Al2Se5 (C2/m), holes by HSE06 + spin-orbit coupling -> Seebeck coefficient S at T = 600 K and doping concentration 1e+18 cm⁻³ 673 uV/K, Seebeck coefficient S at T = 600 K and doping concentration 1e+19 cm⁻³ 475 uV/K, Seebeck coefficient S at T = 600 K and doping concentration 1e+20 cm⁻³ 280 uV/K, Seebeck coefficient S at T = 600 K and doping concentration 1e+21 cm⁻³ 103 uV/K